## SnHfTe3 in Fddd, temperature: 300
Boltzmann equation in r2SCAN results
mean lattice thermal conductivity at 300 K by the Boltzmann equation in r2SCAN: 1.17 W/(m K)
lattice thermal conductivity in its worst direction at 300 K by the Boltzmann equation in r2SCAN: 0.80 W/(m K)
ratio of the best direction's lattice thermal conductivity to the worst's at 300 K by the Boltzmann equation in r2SCAN: 2.01
mean width of the phonons, as a share of their frequency, at 300 K by the Boltzmann equation in r2SCAN: 2.98 %
share of the lattice thermal conductivity that is tunnelling between modes at 300 K by the Boltzmann equation in r2SCAN: 12.68 %

## Sr2Si5N8 in Cc
r2SCAN meta-GGA results
volume: 12.5 Å³ per atom

## AuPt$_{2}$CaB in #129
r2SCAN meta-GGA results
volume: 16.3 Å³ per atom

## Pb2ZrO6 in Pbcn
HSE06 hybrid DFT results
calculated band gap: 2.32 eV

## Cs$_{3}$P$_{3}$O$_{2}$F$_{16}$ in #2
HSE06 hybrid DFT results
calculated least direct gap: 6.56 eV

## Hf$_{19}$N$_{18}$ in #148, wavelength: 633, thickness: 10
r2SCAN meta-GGA results
mean absorption of a small sphere in water from 400 to 700 nm: 39.3 μm² per μm³
mean absorption of a small sphere in water from 700 to 1350 nm: 2.4 μm² per μm³
mean ε2 of the transitions between bands from 800 to 2500 nm: 61.7

## silicon disulfide in #82, temperature: 300
r2SCAN meta-GGA results
lattice thermal conductivity along c at 300 K by the Boltzmann equation in r2SCAN: 3.43 W/(m K)

## ScLiSi in #62
r2SCAN meta-GGA results
density: 2.62 g/cm³
energy above competing phases: 11 meV/atom
cohesive energy: 4.02 eV/atom
states at Fermi level: 0.15 per eV per atom

## InCu$_{4}$B$_{6}$Se$_{6}$(11$\bar{2}$0) slab in #148
r2SCAN meta-GGA results
remark: perhaps lowered by a distortion
surface energy: 0.48 J/m²

## lithium iodide in #129
r2SCAN+D4 results
density: 3.49 g/cm³
energy above competing phases: 37 meV/atom
expt.: LiI (Fm-3m): density = 4.06 g/cm³ (activated scintillator)

## Sb3Te4 in R-3m
r2SCAN meta-GGA results
root-mean-square Fermi velocity: 8.63 10⁵ m/s
plasma frequency along a: 5.98 eV
plasma frequency along b: 5.98 eV
plasma frequency along c: 4.28 eV

## PdNiS$_{2}$ in #84, temperature: 300
Boltzmann equation in PET-MAD, on a structure that the potential relaxed and DFT didn't results
mean lattice thermal conductivity at 300 K by the Boltzmann equation in a learned potential: 27.36 W/(m K)
lattice thermal conductivity in its best direction at 300 K by the Boltzmann equation in a learned potential: 27.73 W/(m K)
lattice thermal conductivity in its worst direction at 300 K by the Boltzmann equation in a learned potential: 27.17 W/(m K)
ratio of the best direction's lattice thermal conductivity to the worst's at 300 K by the Boltzmann equation in a learned potential: 1.02
mean lattice thermal conductivity with one isotope of each element at 300 K by the Boltzmann equation in a learned potential: 29.46 W/(m K)
mean width of the phonons, as a share of their frequency, at 300 K by the Boltzmann equation in a learned potential: 0.38 %

## W5Pd4Se in P4/mmm
r2SCAN meta-GGA results
density: 15.13 g/cm³
energy above competing phases: 181 meV/atom
cohesive energy: 5.84 eV/atom
states at Fermi level: 0.52 per eV per atom

## Bi$_{2}$Ba$_{4}$O in #107
r2SCAN+rVV10 results
shear modulus: 20 GPa
Young's modulus: 50 GPa

## GaInZnGeAs$_{4}$(1 0 2) slab in #82
r2SCAN meta-GGA results
remark: may be polar
surface energy: 0.77 J/m²

## Nb5C4N in C2/m, pair: C N
PET-MAD, in a cluster expansion on structures that the potential relaxed and DFT didn't results
remark: not scaled to DFT
share of antisites at 1000 K by a learned potential's cluster expansion, scaled to DFT: 80 %
ordering energy by a learned potential's cluster expansion, scaled to DFT: 4 meV per atom

## WHfO$_{5}$ in #2
r2SCANh results
energy of formation: -2.91 eV per atom

## KLa3Lu2Ti2O12 in Pn-3
PBE0 results
calculated least direct gap: 5.49 eV
calculated band gap with spin-orbit coupling: 5.43 eV
density: 6.80 g/cm³
energy above competing phases: 60 meV/atom

## LaCu2Be2C in I4/mmm
r2SCAN meta-GGA results
net moment: 0.00 μB per atom

## Al$_{2}$MgSiN$_{4}$ in #36
r2SCAN meta-GGA results
electronic permittivity by r2SCAN: 4.17

## CdZn3Se4 in P63mc, carriers: electrons
PBEsol, with HSE06's band energies results
acoustic phonons' share of the electrons' resistance, to the nearest 5%: 0.00 %
electrons' density-of-states mass on HSE06's bands: 0.13 mₑ

## Ta6O in C2/c, (001) surface
r2SCAN meta-GGA results
surface energy: 2.23 J/m²

## Mo$_{7}$V in #123
r2SCAN meta-GGA results
energy of formation: -0.06 eV per atom

## ReCr$_{3}$B$_{8}$(1 0 $\bar{1}$) slab in #6, ISPIN = 1
r2SCAN meta-GGA results
surface energy: 2.23 J/m²

## Mo$_{3}$Ta(1 1 1) slab in #129
r2SCAN meta-GGA results
surface energy: 3.23 J/m²

## hafnium(IV) nitride(0 0 1) slab in #63
r2SCAN meta-GGA results
remark: may be polar
surface energy: 1.90 J/m²

## TiTeSe$_{2}$O$_{8}$ in #73
r2SCAN+rVV10 results
density: 4.79 g/cm³
energy above competing phases: 53 meV/atom
cohesive energy: 4.45 eV/atom

## LuSm$_{2}$Si$_{6}$N$_{11}$ in #100
r2SCAN meta-GGA results
energy of formation: -1.52 eV per atom

## Mg$_{2}$BN$_{2}$Br in #187
r2SCAN meta-GGA results
volume: 14.3 Å³ per atom

## Sc$_{3}$S$_{4}$ in #65
DFT (PBEsol) results
density: 3.26 g/cm³
states at Fermi level: 0.24 per eV per atom

## K11In(PO4)4 in P1
the Bethe-Salpeter equation (on r2SCAN's bands, from G0W0's gap) results
calculated photon energy of the first bright exciton (counted from G0W0's gap): 5.49 eV

## Ta$_{3}$TiCu$_{3}$O$_{11}$ in #167
r2SCAN+U results
volume: 11.4 Å³ per atom